[r2SCAN molecular dynamics] WS2, recoiling S atom, 2H polytype, bonded to 3 W, 150-atom cell at 0 K, at r2SCAN+rVV10's lattice, kicked along [0.8 -1 0.2 -0.14], 60° from pointing at a bonded neighbour, on a line that passes 1.4 Å from the S atom 2.8 Å ahead, one trajectory after a recoil of 14.3 eV: distance of the primary knock-on atom (PKA) from its initial position at 40.05 fs = 2.75 Å, distance of the primary knock-on atom (PKA) from its initial position at 58.88 fs = 3.60 Å, distance of the primary knock-on atom (PKA) from its initial position at 90.58 fs = 4.14 Å, distance of the primary knock-on atom (PKA) from its initial position at 130.73 fs = 4.46 Å, distance of the primary knock-on atom (PKA) from its initial position at 197.23 fs = 5.77 Å, distance of the primary knock-on atom (PKA) from its initial position at 296.9 fs = 5.22 Å